Calculated properties

Crystal & Symmetry & System & Functional & Remark & Result \\
\hline
BaLa$_{2}$RuO$_{6}$ & #148 & - & DFT (r2SCAN) & - & largest on-site spin moment 1.357 μ_B \\
MnRh5In4 & P4/mmm & (110) surface, 6.7 Å film & optB88-vdW & doubtful: it includes the strain energy of another functional's geometry & surface formation energy 1.35 J/m2 \\
Ti2V13W12 & Cm & far pair & DFT (r2SCAN) & - & D(E) averaged from about 0.4 eV below to about 0.4 eV above E$_{F}$ 1.058 states/eV per atom \\
L12 Fe$_{3}$Ga & - & Pb dopant on a Ga site, 1 of 8 replaced & hybrid DFT (HSE06) & - & substitution energy 1.54 eV \\
In$_{2}$Ga$_{2}$As$_{3}$Sb & #25 & neutral antisite Sb on the Ga sublattice (next to 2 As and 2 Sb), periodic cell with 32 atoms & CAM-B3LYP & - & calculated maximum gap around the Fermi energy 2.873 eV; calculated E$_{LUMO}$ − E$_{HOMO}$ 2.873 eV; net spin magnetization integrated over the cell 0.000 μ_B; largest on-site spin moment 0.000 μ_B \\
WSe3O12 & C2 & - & MACE-MPA-0 (machine-learned potential) & - & max. Γ phonon freq. (computed cell) 745.8 cm^-1; E$_{mix}$ (ref. SeO$_{3}$ and WO$_{3}$, both P6322) -5.320 meV per atom \\
MgSc2SnO6 & - & (10-10) film, about 9 Å thick (on the ordered crystal's own axes), with In for the outermost Sc & DFT (PBEsol) & - & ionisation energy 5.93 eV \\
CuInHf$_{2}$O$_{6}$ & #146 & - & HSE06+D3(BJ) & - & calculated maximum gap around the Fermi energy 2.907 eV; calculated E$_{LUMO}$ − E$_{HOMO}$ 2.907 eV \\
Zr$_{4}$Ag & #139 & - & DFT (r2SCAN) & - & D(E) averaged from about 0.2 eV below to about 0.2 eV above E$_{F}$ 0.808 states/eV per atom \\
MgZnSi2P4 & I-4 & In substituting for Mg, 1 in 5 & PET-OMat-S+D3(BJ) (machine-learned potential) & - & substitution energy 0.94 eV \\
Sc4CdAg & Cmmm & - & DFT (r2SCAN) & - & crystallographic density D$_{x}$ 4.918 g/cm^3; ⟨d$_{NN}$⟩ 3.019 Å; Cd–neighbour distance averaged over the 12 closest atoms 3.115 Å; Ag–neighbour distance averaged over the 12 closest atoms 3.115 Å \\
Sr2MgSb2 & Cmc21 & (100) surface, 4.7 Å film & DFT (r2SCAN) & - & electron affinity χ 2.97 eV \\
CeMo2CSi2 & P4/mmm & neutral Ce vacancy, 24-atom cell & revTPSS & - & D(E) averaged from about 0.4 eV below to about 0.4 eV above E$_{F}$ 0.844 states/eV per atom \\
CsKCdPb & Ama2 & Ga substituting for Pb, 1 in 8 & hybrid DFT (HSE06) & doubtful & calculated maximum gap around the Fermi energy 0.397 eV; calculated E$_{LUMO}$ − E$_{HOMO}$ 0.397 eV \\
HgS & Pmn21 & (100) surface, 15.3 Å film & LAK & - & electron affinity χ 4.50 eV \\
CrRh$_{2}$Te$_{4}$(0 0 1) & #12 & 5.9-Å-thick slab & DFT (PBEsol) & - & surface formation energy 1.11 J/m2 \\
Ba2YbTaO6 & I4/mmm & neutral Ba vacancy, 30-atom cell & DFT (r2SCAN) & - & average nearest-neighbor outward relaxation at the defect site 0.076 Å; maximum change in position of a host atom 0.119 Å \\
InGa$_{5}$Al$_{2}$P$_{8}$ & #6 & neutral antisite Al on the Ga sublattice (site 1 of 5), pure-element reservoirs, 32-atom supercell & SOGGA11 & doubtful: it includes the strain energy of another functional's geometry & formation enthalpy -0.85 eV \\
NaIn$_{2}$I$_{3}$ & #71 & - & DFT (PBEsol) & - & incompressibility 18 GPa \\
L12 PtNi3 & Pm-3m & Cu substituting for Ni, 1 in 24 & DFT (PBEsol) & - & substitution energy 0.09 eV \\
TiPt$_{6}$Ga & #123 & - & DFT (PBEsol) & - & D(E) averaged from about 0.4 eV below to about 0.4 eV above E$_{F}$ 0.476 states/eV per atom \\
Mo2SeTe3 & P2/m & - & MS-PBEl & - & calculated bandgap 0.76 eV \\
MnCo$_{5}$(1 0 1) & #123 & 4.7-Å-thick slab & DFT-LDA & - & net magnetization 1.93 μB per atom \\
Sc$_{4}$AgCu$_{2}$Ga & #166 & - & DFT (PBEsol) & - & elastic tensor component C$_{33}$ 169.4 GPa; elastic tensor component C$_{44}$ 35.76 GPa; ν$_{VRH}$ 0.314; longitudinal acoustic velocity (polycrystalline average) 5.095 km/s; speed of sound (shear waves, polycrystal) 2.652 km/s; Debye temperature from elastic wave velocities 338.9 K \\
FePt$_{3}$ & #123 & vanadium dopant on a Pt site (site 2 of 2), 1 of 24 replaced & DFT (PBEsol) & doubtful & D(E) averaged from about 0.4 eV below to about 0.4 eV above E$_{F}$ 0.881 states/eV per atom; spin polarization around the Fermi energy 1.92 %; net spin magnetization integrated over the cell 1.329 μ_B; largest on-site spin moment 3.263 μ_B \\
SrCa$_{2}$MgAu$_{4}$(10$\bar{1}$0) & #166 & 4.3-Å-thick slab & hybrid DFT (HSE06) & - & D(E) averaged from about 0.2 eV below to about 0.2 eV above E$_{F}$ 0.431 states/eV per atom \\
Y$_{6}$Ge$_{2}$As$_{3}$Se & #2 & neutral B at an interstitial site, pure-element reservoirs, 36-atom supercell & DFT-LDA & doubtful: it includes the strain energy of another functional's geometry & formation enthalpy 0.23 eV \\
ZrS$_{2}$ & #166 & isolated sheet, 4-layer slab & HISS & - & calculated minimum vertical band gap 3.016 eV \\
galena (PbS) & - & Ta dopant on a Pb site, 1 of 16 replaced & DFT-LDA & doubtful: the moment doesn't fit the electron count, so bands are partly filled on this k-mesh & net spin magnetization integrated over the cell 0.633 μ_B; largest on-site spin moment 0.317 μ_B \\
ScNiSn(1 0 0) & #62 & 13.2-Å-thick slab & GAM & - & WF 4.08 eV \\
PbCd$_{5}$Se$_{6}$ & #146 & As dopant on a Se site (site 2 of 4), 1 of 24 replaced & DFT (PBEsol) & - & substitution energy 1.60 eV \\
Y$_{5}$Ru$_{2}$Au & #69 & Ag dopant on an Au site, 1 of 4 replaced & DFT (r2SCAN) & - & unit-cell edge length a 10.77 Å; lattice parameter b 10.79 Å; lattice constant c 13.43 Å; mean dopant-site bond length (CN = 10) 3.288 Å; change in average atomic volume 0.463 % \\